First-principles data

LDA run on SrPb₂Bi [P4/mmm, No. 123], +0.8% biaxial strain in the (110) plane finished: volume per atom = 29.7 Å3/atom
SCAN run on CsNa₂Bi [Fm3̄m, No. 225], on the lattice of CsNa2Sb finished: calculated minimum direct band gap = 0.613 eV
HSE06 run on GaAl₄PAs₄ [Imm2, No. 44] (remark: doubtful) finished: effective mass of electrons = 0.32 m₀
PBEsol run on CaB₂HfO₆ [R3̄c, No. 167], -1.2% biaxial strain in the (0001) plane finished: elastic strain energy = 2.549 meV/atom, average in-plane stress (tensile positive) = -3.039 GPa